Computed values

HISS gives H_i defect in amorphous In-Ga oxide, cation ratio In:Ga = 2:1 (structure 8, 180 atoms per cell) (remark: a learned potential made the glass; not checked against measurements) a (+1/-1) transition level below the conduction band minimum (most stable site for each charge state, hydride only for charge -1) of -0.81 eV and an E_c − E(+1/-1), lowest-energy site for each charge state of -0.65 eV.
HSE06 (relaxed in HSE06) predicts that interstitial O in a-InGaZnO4 at a reduced density of 5.24 g/cm³ (site hosting a peroxide (O₂²⁻) unit at defect charge 0, one O lying 2.14 and 2.15 Å from two In atoms, the other 2.04 Å from Zn and 2.28 Å from In) (remark: a learned potential made the glass; not checked against measurements, and a related check on crystals missed; one site in one model; includes a lasting rearrangement of the glass) has an E_CBM - E(2-/1-) of 1.64 eV, an E(2-/0) - E_VBM of 1.26 eV and an E(2-/1-) - E_VBM of 0.85 eV.